Simulation summary

gaseous PdOCl, name: chlorooxopalladium | ωB97M-V//ωB97X-D3(BJ) (remark: spin-contaminated) | contribution of chlorine 3p atomic orbitals to the molecular orbital that loses an electron on vertical ionization: 85 % | contribution of palladium 4d atomic orbitals to the molecular orbital that loses an electron on vertical ionization: 12 % | RMS radius of the orbital vacated by vertical ionization: 1.4 Å
H interstitial in amorphous In-Ga-O (In:Ga = 1:2), E_F at CBM, ½H2 as reference state, 180-atom structure no. 8 | HISS (remark: a learned potential made the glass; not checked against measurements) | E_form (q = +1, most stable site): -0.77 eV | most-stable-site formation energy (charge -1, only hydridic H counted at -1): 0.38 eV
polar Pca2_1 Hf0.5Zr0.5O2(111) slab between the N faces of two MoN(0001) electrodes shorted together, idealized single-domain stack with sharp interfaces, ordered alloy film of 6 cation planes, its in-plane lattice imposed on MoN (NiAs prototype), polarization taken as the change from cubic fluorite | r2SCAN+rVV10 (remark: not checked against measurements; the electrode is strained by up to 5.4%; an electrode reconstructed) | P_z(film center)/P_z(bulk): 84 %
Si (silicon), Ag substitutional, Δμ_i = 0 for all elements, relative to the elemental phases | rev-vdW-DF2 with HSE06 band edges (remark: not checked against measurements) | E_form (E_F at midgap): 2.53 eV | favoured charge state with the Fermi energy at the middle of the band gap: 0.00 e
α-cristobalite SiO2(101) with 4.9 single silanols per nm², reaction B-O-H* + Hf(NMe2)4 → B-O-Hf(NMe2)3* + HNMe2 (next cycle's ligand exchange; following O-H* + BCl3 → O-BCl2* + HCl and then O-BCl2* + H2O → O-BCl(OH)* + HCl and then O-BCl(OH)* + H2O → O-B(OH)2* + HCl; the grafted B is bonded to one O of the surface), 1.63 nm² cell | r2SCAN+rVV10 | ZPE(TS) − ZPE(adsorbed state): -0.10 eV | zero-point energy correction to the transition-state energy relative to the separated reactants: -0.09 eV | ΔZPE_ads before reaction: 0.02 eV | change in zero-point energy from the separated reactants to the separated products: -0.01 eV
amorphous HfO2 and amorphous SiO2 between TiN(001) electrodes with 1.7 more O per nm², N atom (bonded to 1 Al at 2.02 Å, 4 Ti at 2.14 to 2.23 Å and 1 Hf at 2.33 Å; bonded to the added Al; in the electrode's outer plane against the amorphous HfO2) at Al on Ti's site (in the electrode's outer plane against the amorphous HfO2) in a stack | PBEsol ΔSCF on r2SCAN geometries (remark: atoms' shifts narrowly missed their lab check; one small model of the interface) | Fermi-level-referenced N 1s binding energy (calibrated with one measured line): 397.14 eV | N 1s XPS peak shift on the binding-energy scale, measured from the mean position inside the defect-free electrode: -0.26 eV | ΔE_init(N 1s) relative to the mean binding energy inside the electrode of the defect-free cell: -0.38 eV | final-state shift ΔE_final(N 1s) from the defect-free electrode-interior average: 0.12 eV
Si2N2O (Cmc21), Fe on Si's site, charge 0, spin 2, about C1 symmetry, nucleus: Fe with 1 O at 1.77 Å and 3 N at 1.81 to 1.88 Å, part of the defect and with the most spin | DD-PBE0 on HSE06 geometries (remark: transition-metal guests' couplings missed their lab check; the orbital term is left out, and may be large) | ⁵⁷Fe isotropic HFC constant: -15.7 MHz | ⁵⁷Fe dipolar hyperfine parameter A_dip (A∥ = A_iso + 2A_dip): 1.96 MHz
Ni–CO bond cleavage in adsorbed Ni(CO), giving Ni* + CO*, on Ni(111) | rev-vdW-DF2 (remark: the saddle has no imaginary mode on a rigid slab) | Ni–C distance in the transition state, breaking bond: 2.98 Å | Q_ads^TS (Bader, net): -0.27 e | zero-point energy contribution to the forward activation barrier: 0.00 eV
the gas-phase silylation CuCl + Si2H6 → Cu(SiH3) + SiH3Cl | ωB97X-D3(BJ) | ΔS‡ (298 K, 1 bar, singlet path, vs. separated reactants): -139.6 J/(mol K) | ZPE correction to the singlet barrier height measured from the isolated reactants: 5.0 kJ mol⁻¹
InGaZnO4 in the amorphous phase, O atom (bonded to 2 In, 1 Ga and 1 Zn; 2.33 Å from the defect) at an O vacancy (charge 0; the missing O was bonded to 2 In, 1 Ga and 1 Zn; nearest metals In at 2.0 Å, In at 2.1 Å, Ga at 2.4 Å, Zn at 2.4 Å and In at 3.2 Å) | r²SCAN (remark: such values missed their lab check; a learned potential made the glass) | ¹⁷O quadrupole coupling C_Q (eQV_zz/h): -2.27 MHz | electric-field-gradient (EFG) asymmetry η: 0.65
a free-standing (011) film of 8 cation layers cut from monoclinic (P21/c) Hf0.5Zr0.5O2, Hf and Zr in alternate planes, at +3% biaxial strain, bare | r2SCAN+rVV10 (remark: not checked against measurements) | longitudinal in-plane stress along the cell's 5.26 Å side in an equally strained bulk crystal (tension taken as positive): 9.28 GPa | in-plane stress σ orthogonal to the 5.26 Å cell vector (bulk reference at the same strain, + tensile, − compressive): 8.43 GPa | magnitude of the in-plane shear stress along the 5.26 Å cell edge in the bulk crystal at the same strain: 1.05 GPa | surface stress component parallel to the 5.26 Å lattice vector (positive = tensile): -2.82 N/m | in-plane surface stress normal to the 5.26 Å lattice vector (positive = tensile): 0.94 N/m | magnitude of the surface shear stress along the 5.26 Å cell edge: 0.61 N/m
reaction Zr(N(CH3)2)* → Zr(CH3NCH2)* + H* on Si-terminated ZrSi2(021) (axes c < a < b) | rev-vdW-DF2 (remark: the barrier may be too low, as DFT didn't follow the whole path) | C–H distance in the transition state, breaking bond: 1.82 Å | magnitude of the TS imaginary frequency with the slab atoms held fixed: 205 cm⁻¹ | Q_ads^TS (Bader, net): 0.82 e | zero-point energy contribution to the forward activation barrier: -0.16 eV